Q: What does r2SCAN+D3(BJ) give for TaPI (P-6m2) (P-6m2 order with 30% unlike pairs)?
A: The volume is 22.1 A^3/atom.